Calculated properties

At the r²SCAN+rVV10 level, a surface O atom (bonded to Si, and to Xe of the adsorbate; 0.8 Å below the adsorbate-free surface's top heavy atom) beside reacted XeF2 (split into FXe (on O) and F (on Si)) on dehydrated amorphous SiO2 surface exposing strained silicon atoms and bearing 1.4 free OH groups per square nanometer (0.69 nm⁻² coverage) (remark: one small patch, and a learned potential made the glass; the surface is metastable, as it has a lower form; other products may be lower) shows a r(O-Si) of 1.63 Å and an O(surface)-Xe(adsorbate) bond distance of 2.03 Å.